Q: What does GGA-PBEsol give for the band of the twist of SiH2 bonded to N and O (one mode per cell) at the reacting site before the step O-H* + O-SiH2(NEt2)* → (O)2SiH2* + HNEt2 (earlier: SiH2(NEt2)2 binds at O-H and loses NEt2 as HNEt2) on amorphous InGaZnO4 surface with 6.9 OH groups per nm² (simulation cell of 1.2 nm²) (remark: not checked against measurements; one small patch, and a learned potential made the glass; rough, from few k-points)?
A: The IR band intensity per simulation cell (sum over both field directions parallel to the surface) is 18 km/mol.

Q: What does RPBE give for Ni at the (11-21)[1-100] symmetric tilt grain boundary in hcp Ru (solute coverage of 1.19 nm⁻²) (remark: the same calculation in r2SCAN missed its lab check)?
A: The E_seg at the most stable site (reference: most stable site in bulk Ru, negative = bound) is -0.37 eV.

Q: What does r2SCAN+rVV10 give for cubic zinc-blende AlN with 4.17% of the cations substituted by Li and 4.17% by P (no applied stress, one SQS realization with cell contents Al44Li2P2N48) (remark: not checked against measurements)?
A: The cell length a is 4.359 Å.

Task: estimate the r2SCAN-D4//ωB97X-D3(BJ) result for the reactant complex of the gas-phase protolysis MoH(CH3O)Cp2 + CH3OH → Mo(CH3O)2Cp2 + H2 (S = 0) (remark: not checked against measurements).
Answer: enthalpy change from the free reactants at 298 K -45.5 kJ/mol

Task: estimate the GGA-PBEsol result for GB diffusion of F in the Σ5 (310)[001] symmetric tilt GB of fcc Cu (remark: the same calculation in r2SCAN missed its lab check).
Answer: energy of the segregated solute minus that at its most stable site in bulk Cu -1.01 eV

Q: What does LAK on r2SCAN geometries give for an In atom (bonded to 5 O at 2.07 to 2.39 Å) in amorphous InGaO_x (In/Ga = 1/2) (defect-free, melt-quenched sample 4) (remark: such values missed their lab check, which had only other elements; a learned potential made the glass; the sign means little, as η is near 1)?
A: The ¹¹⁵In C_Q is 130 MHz.

Q: What does r2SCAN on HSE06 geometries give for Al on Si's site next to Al on Si's site in 4H-SiC (P63mc) (4H polytype, charge 0, spin 1, on the quasi-cubic site of Si and the quasi-cubic site of Si, about Cs symmetry, nucleus: Al with 4 C at 1.96 to 2.00 Å, part of the defect, 1.99 Å from the atom with the most spin, mean of 2 alike) (remark: the ground state is unsure; probably depends on the cell's size)?
A: The ²⁷Al nuclear quadrupole coupling constant (NQCC) is 3.94 MHz and the net spin within the atom's Voronoi cell is 0.025 electrons.

Task: estimate the PBEsol on HSE06 geometries result for B on Ga's site next to F on N's site in wurtzite GaN (P63mc) (charge +1, spin 1/2, about C1 symmetry, nucleus: F with 2 Ga at 1.95 to 1.97 Å, part of the defect, 2.59 Å from the atom with the most spin) (remark: this charge is never the stable one; in a test radical the isotropic part was over 25% off the all-electron value).
Answer: a_iso(¹⁹F) 1177 MHz and anisotropic hf coupling A_aniso of ¹⁹F (A∥ = A_iso + 2A_aniso) 82.0 MHz

Q: What does r2SCAN+rVV10 give for the reaction La-O + HF → La-F + H-O of one molecule with one La-O bond in La2Hf2O7 in non-crystalline form (single typical site, bond length 2.55 Å, first shell of target La: 8 O, of leaving O: 1 Hf and 3 La, angles to the bond at O: 90°, 102°, 103°) (remark: a learned potential made the glass; the molecule falls apart with no barrier; the attacked bond doesn't fully break)?
A: The calculated HOMO–LUMO gap of the product cell at Γ is 4.24 eV.

Q: What does HSE06 ΔSCF on r2SCAN+rVV10 geometries give for a Si atom (bonded to 2 H and 2 N, and to N of the surface) of intact adsorbed SiH2(NHtBu)2 on bare (0001) β-Si3N4 (adsorbed at an areal density of 0.67/nm²) (remark: not checked against measurements; the surface is metastable, as it has a lower form; partly dissociated, with a bond stretched by over 18%; at best metastable, as a reacted form is lower)?
A: The core-level Si 2p3/2 binding-energy shift (relative to Si bonded to 2 H and 2 N in gaseous SiH2(NHtBu)2) is 0.44 eV.

Task: estimate the r2SCAN+rVV10 result for a surface Zr atom (bonded to 6 O, and to Br of the adsorbate; 1.5 Å below the adsorbate-free surface's top heavy atom; one of 2 alike) beside intact adsorbed HfBr4 on hydroxylated m-ZrO2(-111) at a bridging OH coverage of 4.5 nm⁻² (adsorbed at an areal density of 0.75/nm²) (remark: a bond of the surface opens).
Answer: distance from Zr to its nearest bonded O neighbour 2.03 Å, max. Zr-O bond distance 2.30 Å and Zr–Br bond length to the adsorbate 3.08 Å

Task: estimate the RPBE on rescaled r2SCAN geometries result for a free-standing 0.59 nm diameter [10-10] nanowire of Ti (P63/mmc) (8 atoms per repeat) (remark: partly reconstructed from the ideal cut).
Answer: largest atomic moment, m_max 0.55 μ_B, lowest signed atom-resolved magnetic moment (positive along the largest moment) -0.50 μ_B and sum of local magnetic moments per 8-atom cell 0.97 μ_B

Q: What does rev-vdW-DF2 give for Au2 adsorbed on single-layer 1T-PtSe2 (adsorbed without reacting with the surface) (remark: the same calculation in r2SCAN+rVV10 missed its lab check)?
A: The ΔE(upright or heaped − flat-lying) is -0.04 eV.

Q: What does r2SCAN+rVV10 give for initially unpassivated gold (100) surface with iodine adsorbed to an areal density of 0.7 atoms/nm² (cell area 1.34 nm²) (remark: from a provisional projection)?
A: The arithmetic mean of the I-Au ICOHP over added I atoms bonded to 2 Au is -1.56 eV and the average I–Au ICOBI of added I atoms coordinated to 2 Au is 0.29.

Q: What does r²SCAN give for boundary diffusion of the substitutional-Si/Ni-site-vacancy pair along the Σ3 (111) symmetric tilt boundary with [1-10] tilt axis in CsCl-type NiAl (remark: not checked against measurements; the defect's lowest form includes an antisite, and might come apart)?
A: The E_segr vs the same defect in bulk NiAl (<0 = bound) is -1.29 eV.

Task: estimate the r²SCAN result for GaSb (F-43m) (in tension along [110], other stresses relaxed).
Answer: strain perpendicular to both the pulling direction and [001] at 25% axial extension 0.4 % and strain perpendicular to both the pulling direction and [001] at 27.5% axial extension 0.4 %

Task: estimate the r²SCAN result for Co_i-Zn_Si in c-Si (spin magnetic moments of 1 and 2 μB in charge states 0 and -1, respectively) (remark: the spin is unsure; other motions may carry the capture; such barriers missed their lab check, and real ones can be far lower).
Answer: nonradiative hole capture barrier in the Marcus approximation, charge state -1 before capture 0.17 eV

Q: What does PBEsol on HSE06 geometries give for interstitial H (charge -1; 3.3 Å into the Si0.5Ge0.5 from the interface; nearest its centre are H at 0.0 Å, Si at 1.7 Å and Si at 2.3 Å) in a stack of SiO2 on Si0.5Ge0.5(001) strained to Si (remark: atoms' shifts narrowly missed their lab check; one small model of the interface; the alloy is an ordered stand-in)?
A: The initial-state Si 2p XPS shift produced by the defect at a single atomic site 1.7 Å from its center is -0.78 eV, the initial-state Si 2p XPS shift produced by the defect at a single atomic site 2.3 Å from its center is -0.38 eV, the initial-state Si 2p XPS shift produced by the defect at a single atomic site 2.5 Å from its center is -0.57 eV, the initial-state Ge 2p XPS shift produced by the defect at a single atomic site 2.6 Å from its center is -0.38 eV, the initial-state Si 2p XPS shift produced by the defect at a single atomic site 2.6 Å from its center is -0.35 eV and the initial-state Ge 2p XPS shift produced by the defect at a single atomic site 2.7 Å from its center is -0.47 eV.

Task: estimate the rev-vdW-DF2 result for the band of the Si-O stretch of O bonded to Hf and Si (mixed with the Hf-O stretch of O bonded to Hf and Si; motion of the slab's own bonds; one mode per cell) at the reacting site after the step O-Hf(C5H5)(OH)2* + H2O → O-Hf(OH)3* + CpH (earlier: HfCp(NMe2)3 binds at O-H and loses NMe2 as HNMe2, then H2O replaces the grafted group's NMe2 with OH, releasing HNMe2 (twice)) on OH-terminated α-cristobalite SiO2(101) with 4.9 single Si-OH groups per nm² (simulation cell of 1.6 nm²) (remark: the product may have lower forms).
Answer: average interatomic distance in the bonds that stretch 1.616 Å

Task: estimate the HSE06 (partly with r2SCAN force constants) + T-matrix and Boltzmann transport result for the La_In defect in zincblende InAs (F-43m) (1 × 10²⁰ neutral defects per cubic centimeter) (remark: the same calculation in r2SCAN missed its lab check; from a small supercell, whose images affect the defect strongly).
Answer: avg. phonon-defect scattering rate (ΔIFC only, f = 0.5 THz) 0.65 ns⁻¹, avg. phonon-defect scattering rate (ΔIFC only, f = 1 THz) 94 ns⁻¹, avg. phonon-defect scattering rate (ΔIFC only, f = 1.5 THz) 83 ns⁻¹ and avg. phonon-defect scattering rate (ΔIFC only, f = 2 THz) 38 ns⁻¹

Q: What does HSE06 give for silicon on the hafnium site near the interface of o-Hf0.5Zr0.5O2(100) on a-SiO2 (site in the amorphous SiO2 film, 0.1 Å off interface 1, CN = 6 (O)) (remark: one site in one model)?
A: The integrated spin density in charge state -2 is 0.00 μ_B, the shortest bond length of the Si atom, to O, charge state -2 is 1.601 Å and the net atomic charge on the Si atom from IAO population analysis, charge state -2 is 1.32 e.

Task: estimate the HSE06 + one-dimensional multiphonon theory result for Zr on Hf's site next to Zr on Hf's site in monoclinic HfO2 (P21/c) (net spin 0 μB at charge 0 and 1 μB at charge -1) (remark: from an extrapolated curve; such values missed their lab check badly, and real capture can be far faster).
Answer: direct multiphonon electron capture cross-section at room temperature, charge state 0 3.6e-15 cm², direct multiphonon electron capture cross-section at 150 K, charge state 0 1.8e-15 cm², direct multiphonon electron capture cross-section at 450 K, charge state 0 5.5e-15 cm², electron trapping coefficient at room temperature via direct multiphonon emission, trap charge state 0 prior to capture 3.3e-08 cm³/s and thermal activation energy of σn near 300 K, electron capture at q = 0 0.03 eV

Q: What does r²SCAN give for an excess carbon atom in a-W4N (in one cell, at the highest saddle of the easiest endless path, with nearby atoms W 1.94, W 1.96, W 2.22, W 2.28, W 2.30 Å away) (remark: a learned potential made the glass)?
A: The imaginary wavenumber of C with the host held fixed, lowest of its three modes is 115 cm-1, the second-highest of the three vibrational frequencies of C in the frozen host is 531 cm-1 and the C vib. freq. (highest of 3, fixed host) is 990 cm-1.

Q: What does rev-vdW-DF2 give for HCl* → Cl* + H* on Al-terminated D0₂₃-ZrAl3(110)?
A: The transition-state Cl–H bond length for the bond being broken is 1.48 Å, the transition-state imaginary-mode wavenumber with immobile slab atoms, sign dropped is 291 cm-1, the transition-state net Bader charge of the adsorbate is -0.40 e and the ZPE(TS) − ZPE(reactant state) is -0.08 eV.